Compound & Symmetry & System & Functional & Remark & Result \\
\hline
polar orthorhombic (Pca21) ZrO2 with La on 6.25% of the cation sites and compensating vacancies on 1.56% of the O sites & - & clamped to the polar phase's (001) plane at +2% biaxial strain, in its own lowest orientation, one quasi-random Zr30La2O63 cell & r²SCAN+rVV10 & - & effective coordination number around La 6.5; average bond length l_av of La 2.407 angstrom; effective coordination number around Zr 6.4; average bond length l_av of Zr 2.149 angstrom; effective coordination number around O 3.2; average bond length l_av of O 2.155 angstrom \\
gaseous MoO2H(iPr-amd) & - & name: (N,N'-diisopropylacetamidinato)hydridodioxomolybdenum & ωB97M-V//ωB97X-D3(BJ) & - & N(2p) character of the hole left by vertical ionisation 81 %; C(2p) character of the hole left by vertical ionisation 9 %; r_rms (ionized orbital, vertical ionization) 1.9 angstrom \\
an extra Co atom in amorphous SiOₓ with x = 1.75 & - & charge -1, Fermi level at mid-gap, mean over cells' lowest sites & HSE06 on r²SCAN geometries & not checked against measurements; the glass is a bond-switching model; this method may prefer other sites & solution energy relative to an isolated Co atom 0.84 eV \\
MoCl4 adsorbed on Si-terminated Mo3Si(110) precovered with 14.8 H per nm² & - & 1.35 nm² of surface per periodic cell & optB88-vdW//rev-vdW-DF2 & the same calculation in rev-vdW-DF2 missed its lab check on clean surfaces; an adsorbed state may be short-lived; it may split as it lands & adsorption energy penalty vs. the clean surface (positive = weaker binding) 0.27 eV \\
zircon (ZrSiO4) & - & vacancy-F pair (V(O)–F(O)), charge 0, spin 1/2, about Cs symmetry, nucleus: F with 2 Zr at 2.09 to 2.28 Å and 1 Si at 2.33 Å, part of the defect, 2.33 Å from the atom with the most spin & r²SCAN on HSE06 geometries & this charge is never the stable one & net unpaired spin inside the atomic Voronoi polyhedron 0.054 electrons \\
initially bare GaAs(110), after adsorbing 17.7 H per nm² & - & 1.35 nm² cell & r²SCAN+rVV10 & a rebuilt layer, which a real surface needn't reach; from a provisional projection & average ICOHP of uncleaved gallium–arsenic back bonds before the surface is modified (raised surface Ga with 2 added H attached) -5.55 eV; average ICOHP(Ga–As) after modification over the back bonds that remain intact for a lifted surface Ga bound to 2 added H -3.97 eV \\
amorphous oxide of In and Ga in the atomic ratio 1:2 & - & O atom (bonded to 1 In and 2 Ga; 3.16 Å from the defect) at interstitial H (charge +1; as a hydroxyl; nearest metals Ga at 2.4 Å, In at 2.6 Å, In at 2.7 Å, In at 2.9 Å and Ga at 3.1 Å) & r²SCAN & such values missed their lab check; a learned potential made the glass & ¹⁷O quadrupole coupling C_Q (eQV_zz/h) 3.51 MHz; η (EFG) 0.12 \\
B on Si's site near the interface of SiO2 on Si0.75Ge0.25(001) strained to Si & - & 3.5 Å from interface 1 on the Si0.75Ge0.25 side & HSE06 & one site in one model; shallow levels aren't counted & stable charge from the valence band maximum to the conduction band minimum of Si0.75Ge0.25 -1 e \\
amorphous oxide of In and Zn in the atomic ratio 1:5 & - & O atom (bonded to 1 In and 3 Zn; 3.36 Å from the defect) at an O vacancy holding two H (charge +2; as one H on metal and a hydroxyl; the missing O was bonded to 2 In and 2 Zn; nearest metals Zn at 1.9 Å, Zn at 1.9 Å, In at 2.6 Å, In at 2.9 Å and Zn at 3.3 Å) & r²SCAN & such values missed their lab check; a learned potential made the glass & ¹⁷O quadrupole coupling C_Q (eQV_zz/h) -1.94 MHz; η (EFG) 0.59 \\
pristine Rh(111) & - & ordered monolayer of the carboxylic acid C13H23F3O2 (R-COOH → RCOO* + ½ H2, R = 12,12,12-trifluorododecyl), molecular coverage 3.22 nm⁻², 1 per periodic cell & rev-vdW-DF2 & this kind of calculation missed its lab check; such changes were mostly too negative & work function change upon coating -0.79 eV \\
hydroxylated bixbyite In2O3(111), with 3.4 bridging OH per nm² & - & surface In atom (bonded to 6 O; 1.7 Å below the adsorbate-free surface's top heavy atom) beside reacted acetylacetone (enol) (split into C5H7O2 (on In) and H (on O)), coverage 0.56 per nm² & r²SCAN ΔSCF on r²SCAN+rVV10 geometries & its calibration, in a metal, may not carry over; other products may be lower & BE(In 3d5/2) relative to E_vac of the surface prior to adsorption (single-line experimental calibration) 448.53 eV \\
amorphous 1:2:1 indium-gallium-zinc oxide & - & Zn atom (bonded to 4 O; 3.70 Å from the defect) at interstitial H (charge -1; as H on metal; nearest metals Ga at 1.5 Å, Zn at 2.3 Å, Ga at 3.1 Å, Ga at 3.2 Å and Ga at 3.2 Å) & r²SCAN & not checked against measurements; a learned potential made the glass; usually not the lowest form at this charge; without the cell's charged background, about 0.2 eV higher per unit of positive charge; with the core hole its sign may differ & Zn 1s XPS binding energy shift (initial-state approximation) referenced to the mean of all Zn sites in the defect-free film 0.25 eV; defect-induced initial-state shift in the Zn 1s binding energy of the same atom -0.35 eV \\
bare Co(0001) surface & - & etch step SF6(g) → F (on 3 Co) + SF5 (on 2 Co), where the SF5 is held only through its F, with no bond from its S to the surface (SF6 breaking its S-F bond), simulation cell with a 0.84 nm² cross-section parallel to the surface & rev-vdW-DF2//r²SCAN+rVV10 & not checked against measurements & pre-reaction adsorption energy, negative for a bound state -0.18 eV; reaction energy ΔE_r from the isolated reactants to the product -2.55 eV \\
HfSiO4 & I41/amd & Y-N pair (Y(Hf)–N(O)), charge 0, spin 1, about Cs symmetry, nucleus: Y with 7 O at 2.19 to 2.38 Å and 1 N at 2.68 Å, part of the defect, 2.68 Å from the atom with the most spin & HSE06 & - & net unpaired spin inside the atomic Voronoi polyhedron 0.013 electrons; spin-up minus spin-down s occupation in the atom's PAW sphere -0.001 electrons; p-projected spin magnetization within the atom's PAW sphere 0.007 electrons; d contribution to the site's PAW-sphere spin magnetisation 0.008 electrons; N_f↑ − N_f↓ in the atom's PAW sphere 0.003 electrons \\
the aqueous cleavage of the Ta-O bond of TaO(OH)2-OTaO(OH)2 (a cluster model of Ta2O5) by F⁻ & - & 1 further explicit water, etchant at 1 mol/L, a path on which the metal first binds the new group & PBE0-D3(BJ)/SMD//B3LYP-D4 & this method missed its lab check; the change with temperature is unreliable; the metal has fewer neighbors than in many solids, so may react far more easily than its film; the metal may hold too few waters; with so few waters the barrier may be far off; ωB97M-V's barriers on metals are below measured ones; forms with a further bridge, which can be much lower, were left out & log10 of the pseudo-first-order Eyring rate constant per bond in s⁻¹ at 80 °C and 1 mol/L etchant 6.4 \\
a-SiO2 slab with a surface OH concentration of 4.1 per nm² & - & reaction O-H* + O-Y(OH)2* → (O)2Y(OH)* + H2O (condensation; following O-H* + YCp3 → O-Y(C5H5)2* + CpH and then O-Y(C5H5)2* + H2O → O-Y(C5H5)(OH)* + CpH and then O-Y(C5H5)(OH)* + H2O → O-Y(OH)2* + CpH; the grafted Y is bonded to two O and one OH of the surface), calculated in a cell of 1.45 square nanometers & transition-state theory on RPBE//r²SCAN+rVV10 & not checked against measurements; a surface group had already gained or lost an atom, unlike in the equation; may be largely strain; one patch of a glass that a learned potential made; the products lie above the transition state; the starting fragment isn't quite the equation's; this method's largest rise lies between other states & log₁₀ k from the initial state at 100 °C, with k in s⁻¹ 10.2; log₁₀ k from the initial state at 200 °C, with k in s⁻¹ 10.6; log₁₀ k from the initial state at 300 °C, with k in s⁻¹ 10.8; log₁₀ k from the initial state at 400 °C, with k in s⁻¹ 10.9 \\